Crystal  Symmetry  Case  Method  WF [eV]
titanium copper hydride Ti2CuH2  I4/mmm, No. 139  (100) surface, 4.7 Å thick film  r²SCAN+rVV10  3.71